Simulation summary

HSE gives the N–H complex (N(i)–H(i)) in monoclinic HfO2 (spin magnetic moments of 0 and 1 μB in charge states +2 and +1, respectively, metastable in charge state +2) (remark: one charge is never the lowest (negative U); one vibration describes it poorly; the host also self-traps holes; such barriers missed their lab check, and real ones can be far lower) a classical barrier to hole trapping by the defect in charge state +1, from configuration-coordinate curves of 0.03 eV.
B2GP-PLYP-D3(BJ)//ωB97X-D3(BJ) predicts that the gas-phase dissociative ionization e⁻ + Sn(O)Me → SnO⁺ + CH3 + 2 e⁻ (remark: not checked against measurements) has a thermochemical threshold Eth(0 K) of 9.96 eV.